## hexagonal tantalum nitride [P6_3/mmc]
DFT-LDA results
density of states within about 0.2 eV of the Fermi level: 0.463 states/eV per atom

## cubic intermetallic La3Tl [Pm-3m]
WC results
density of states within about 0.2 eV of the Fermi level: 1.409 states/eV per atom
mean Fermi velocity: 2.962 10⁵ m/s

## tetragonal intermetallic TiNb2Mn3 [P4/mmm], uniaxially strained by +3.6% along [001], zero transverse strain
DFT (PBEsol) results
remark: doubtful: the average over energy may be far from the value at the Fermi level itself, and can even change the other way
density of states within about 0.2 eV of the Fermi level: 0.781 states/eV per atom

## hexagonal intermetallic CoPtCu6 [P-6m2]
HISS results
density of states within about 0.2 eV of the Fermi level: 0.201 states/eV per atom
spin polarisation near the Fermi level: -3.72 %
largest spin moment on one atom: 2.006 μB

## VCo [Pm-3m], -1.5% uniaxial strain along [111]
hybrid DFT (HSE06) results
density of states within about 0.2 eV of the Fermi level: 0.257 states/eV per atom
spin polarisation near the Fermi level: 58.98 %
largest spin moment on one atom: 1.796 μB

## rhombohedral Mo2ZnC (molybdenum zinc carbide) [R-3m]
DFT (r2SCAN) results
density of states within about 0.2 eV of the Fermi level: 0.681 states/eV per atom
mean Fermi velocity: 3.912 10⁵ m/s

## cubic intermetallic Hf2CoMg [F-43m]
DFT-LDA results
density of states within about 0.2 eV of the Fermi level: 1.474 states/eV per atom
mean Fermi velocity: 1.501 10⁵ m/s
largest spin moment on one atom: 0.000 μB
spin polarisation near the Fermi level: 19.20 %

## Co3Pt2Fe3 [R-3m]
AM05 results
density of states within about 0.2 eV of the Fermi level: 1.244 states/eV per atom
spin polarisation near the Fermi level: -76.05 %
largest spin moment on one atom: 2.862 μB

## MgTi3Fe4 [R-3m]
DFT (PBEsol) results
density of states within about 0.2 eV of the Fermi level: 0.902 states/eV per atom
spin polarisation near the Fermi level: -55.99 %
shear modulus (Hill average): 83.32 GPa
Young's modulus (Hill average): 215.6 GPa
elastic constant C11: 281.7 GPa
elastic constant C12: 122.5 GPa

## tetragonal YHfGe (yttrium hafnium germanide) [P4/nmm], in the YTiGe lattice
optB88-vdW results
density of states within about 0.2 eV of the Fermi level: 0.803 states/eV per atom

## monoclinic Tl4RuO4 (thallium ruthenium oxide) [C2/m]
rSCAN results
density of states within about 0.2 eV of the Fermi level: 0.268 states/eV per atom
spin polarisation near the Fermi level: 80.31 %
largest spin moment on one atom: 1.648 μB

## IrAg2Ni [I4/mmm]
vdW-DF-C09 results
density of states within about 0.2 eV of the Fermi level: 1.565 states/eV per atom
mean Fermi velocity: 2.121 10⁵ m/s
spin polarisation near the Fermi level: -57.40 %
largest spin moment on one atom: 0.558 μB

## FeZr2Ga2 [P4/mbm], on the lattice of FeTi2Ga2
DFT (PBEsol) results
density of states within about 0.2 eV of the Fermi level: 0.454 states/eV per atom
spin polarisation near the Fermi level: -11.40 %
largest spin moment on one atom: 0.926 μB

## trigonal NbSi2O6 [P-31m], in the NbGe2O6 lattice
DFT (r2SCAN) results
density of states within about 0.2 eV of the Fermi level: 0.665 states/eV per atom

## tetragonal intermetallic Ti5Co4Al [P4/mmm], under biaxial strain of -3% in the (110) plane
AM05 results
remark: doubtful
density of states within about 0.2 eV of the Fermi level: 1.177 states/eV per atom

## WRuCoSi3 [Pmm2]
DFT (PBEsol) results
density of states within about 0.2 eV of the Fermi level: 0.429 states/eV per atom

## Mn3Ni [Pm-3n]
TM results
density of states within about 0.2 eV of the Fermi level: 1.265 states/eV per atom

## Mn3FeAl4 [P4/mmm]
LDA (VWN) results
density of states within about 0.2 eV of the Fermi level: 0.806 states/eV per atom
spin polarisation near the Fermi level: -54.19 %
largest spin moment on one atom: 1.990 μB

## rhombohedral Pd3SeS5 [R3], under biaxial strain of -1% in the (0001) plane
HSE06+D3(BJ) results
density of states within about 0.2 eV of the Fermi level: 0.152 states/eV per atom

## orthorhombic intermetallic Ti3Sn [Cmcm], under biaxial strain of -3% in the (001) plane
DFT-LDA results
density of states within about 0.2 eV of the Fermi level: 0.967 states/eV per atom

## hexagonal intermetallic Fe4PtNi [P6/mmm], under biaxial strain of -2% in the (0001) plane
DFT (PBEsol) results
density of states within about 0.2 eV of the Fermi level: 1.251 states/eV per atom
spin polarisation near the Fermi level: 31.63 %
largest spin moment on one atom: 1.623 μB
orbital moment of the most magnetic element: 0.036 μB
energy relative to the unstrained cell: 14.32 meV/atom
mean in-plane stress, positive in tension: -10.09 GPa

## trigonal Mn2Rh3Sb (manganese rhodium antimonide) [P-3m1]
PBEsol+SOC results
density of states within about 0.2 eV of the Fermi level: 0.600 states/eV per atom
largest spin moment on one atom: 3.748 μB
largest orbital moment on one atom, in size: 0.020 μB

## tetragonal intermetallic NbW4V5 [P4/mmm]
DFT (PBEsol) results
remark: doubtful
density of states within about 0.2 eV of the Fermi level: 0.977 states/eV per atom

## tetragonal BaLaTi2N5 (barium lanthanum titanium nitride) [P4/mmm]
DFT-LDA results
density of states within about 0.2 eV of the Fermi level: 0.617 states/eV per atom